Calculations on the aqueous conversion of [Cu(C3H4N2)2(OH)(H2O)2]⁺ (square pyramidal, doublet, ligand bound by 2 ring N, protonated at ring N ×2) to [Cu(C3H4N2)2(OH)(H2O)]⁺ (square planar, doublet, ligand bound by 2 ring N, protonated at ring N ×2) (balanced by liquid water; ligand, in any protonation state: pyrazole) with r²SCAN-D4/SMD//B3LYP-D4 with no outer waters (remark: not checked against measurements) yield a standard Gibbs energy difference (products − reactants) at 25 °C of 5.1 kJ mol⁻¹.
With ωB97M-V/SMD//B3LYP-D4 with 12 explicit outer waters and a learned potential's vibrations, we obtain for the aqueous conversion of [Ru(C4H3O6)(OH)(H2O)2] (octahedral, triplet, ligand bound by 1 alcohol O and 2 carboxyl O, protonated at alcohol O) to [Ru(C4H4O6)(OH)2(H2O)2] (octahedral, singlet, ligand bound by 1 alcohol O and 1 carboxyl O, protonated at alcohol O and carboxyl O) (balanced by liquid water; ligand, in any protonation state: L-tartrate) (remark: not checked against measurements; unsure by about 10 kJ/mol) a standard Gibbs energy difference (products − reactants) at 25 °C of 10.0 kJ mol⁻¹.
With LC-ωPBE-D3(BJ)/SMD//B3LYP-D4 with no outer waters, we obtain for the aqueous conversion of [Bi(C2H8N2)(OH)(H2O)4]²⁺ (distorted pentagonal bipyramidal, singlet, ligand bound by 2 amine N) to [Bi(C2H8N2)(OH)(H2O)3]²⁺ (octahedral, singlet, ligand bound by 2 amine N) (balanced by liquid water; ligand, in any protonation state: ethylenediamine) (remark: not checked against measurements) a standard Gibbs energy difference (products − reactants) at 25 °C of -10.7 kJ mol⁻¹.
With PBE0-D3(BJ)/SMD//B3LYP-D4 with no outer waters, we obtain for the aqueous conversion of [Co(C4H5NO4)(H2O)3] (octahedral, quartet, ligand bound by 1 amine N and 2 carboxyl O) to [Co(C4H5NO4)(H2O)2] (square pyramidal, quartet, ligand bound by 1 amine N and 2 carboxyl O) (balanced by liquid water; ligand, in any protonation state: L-aspartate) (remark: not checked against measurements) a standard Gibbs energy difference (products − reactants) at 25 °C of 14.6 kJ mol⁻¹.
Calculations on the aqueous conversion of [TeO(C3H3O4)2(OH)3]⁻ (octahedral, singlet, ligand bound by 2 carboxyl O, protonated at carboxyl O ×2) to [TeO(C3H2O4)(C3H3O4)(OH)2]⁻ (octahedral, singlet, ligand bound by 3 carboxyl O, protonated at carboxyl O) (balanced by liquid water; ligand, in any protonation state: malonate) with ωB97M-V/SMD//B3LYP-D4 with no outer waters (remark: not checked against measurements) yield a standard Gibbs energy difference (products − reactants) at 25 °C of 3.0 kJ mol⁻¹.
Calculations on the aqueous conversion of [Hf(C6H4O2)2(H2O)3] (distorted pentagonal bipyramidal, singlet, ligand bound by 4 phenolic O) to [Hf(C6H4O2)(C6H5O2)(OH)(H2O)2] (pentagonal bipyramidal, singlet, ligand bound by 3 phenolic O and 1 phenolic OH, protonated at coordinated phenolic O) (balanced by liquid water; ligand, in any protonation state: catecholate) with LC-ωPBE-D3(BJ)/SMD//B3LYP-D4 with no outer waters (remark: not checked against measurements) yield a standard Gibbs energy difference (products − reactants) at 25 °C of 0.7 kJ mol⁻¹.
With LC-ωPBE-D3(BJ)/SMD//B3LYP-D4 with no outer waters, we obtain for the aqueous conversion of [ZnI2(H2O)2] (tetrahedral, singlet) to [ZnI2(H2O)3] (trigonal bipyramidal, singlet) (liquid water as the balancing species) (remark: not checked against measurements) a standard Gibbs energy difference (products − reactants) at 25 °C of 12.5 kJ mol⁻¹.
Calculations on the aqueous conversion of [Ce(H3SiO4)2(H2O)6]⁺ (square antiprismatic, doublet, ligand bound by 2 O, protonated at O ×6) to [Ce(H3SiO4)2(H2O)5]⁺ (capped trigonal prismatic, doublet, ligand bound by 2 O, protonated at O ×6) (balanced by liquid water; ligand, in any protonation state: silicate) with LC-ωPBE-D3(BJ)/SMD//B3LYP-D4 with no outer waters (remark: not checked against measurements) yield a standard Gibbs energy difference (products − reactants) at 25 °C of -8.1 kJ mol⁻¹.
Calculations on the aqueous conversion of [Fe(C6H9N3O2)(OH)(H2O)3]²⁺ (octahedral, sextet, ligand bound by 1 carboxyl O and 1 ring N, protonated at amine N and ring N) to [Fe(C6H10N3O2)(OH)2(H2O)3]²⁺ (octahedral, sextet, ligand bound by 1 carboxyl O, protonated at amine N and ring N ×2) (balanced by liquid water; ligand, in any protonation state: L-histidinate) with ωB97M-V/SMD//B3LYP-D4 with no outer waters (remark: not checked against measurements) yield a standard Gibbs energy difference (products − reactants) at 25 °C of 6.2 kJ mol⁻¹.
With ωB97M-V/SMD//B3LYP-D4 with no outer waters, we obtain for the aqueous conversion of [Ce(O2)(H2O)7]²⁺ (distorted tricapped trigonal prismatic, singlet, ligand bound by 2 O) to [Ce(O2)(H2O)5]²⁺ (pentagonal bipyramidal, singlet, ligand bound by 2 O) (balanced by liquid water; ligand, in any protonation state: peroxide) (remark: not checked against measurements) a standard Gibbs energy difference (products − reactants) at 25 °C of 9.8 kJ mol⁻¹.
With ωB97M-V/SMD//B3LYP-D4 with no outer waters, we obtain for the aqueous conversion of [Ce(C3H2O4)2(OH)(H2O)2]²⁻ (distorted pentagonal bipyramidal, doublet, ligand bound by 4 carboxyl O) to [Ce(C3H2O4)2(OH)(H2O)3]²⁻ (dodecahedral, doublet, ligand bound by 4 carboxyl O) (balanced by liquid water; ligand, in any protonation state: malonate) (remark: not checked against measurements) a standard Gibbs energy difference (products − reactants) at 25 °C of 10.7 kJ mol⁻¹.
With PBE0-D3(BJ)/SMD//B3LYP-D4 with no outer waters, we obtain for the aqueous conversion of [TeO(HO2)(OH)2]⁻ (seesaw, singlet, ligand bound by 1 O, protonated at O) to [TeO2(HO2)]⁻ (trigonal pyramidal, singlet, ligand bound by 1 O, protonated at O) (balanced by liquid water; ligand, in any protonation state: peroxide) (remark: not checked against measurements) a standard Gibbs energy difference (products − reactants) at 25 °C of 8.9 kJ mol⁻¹.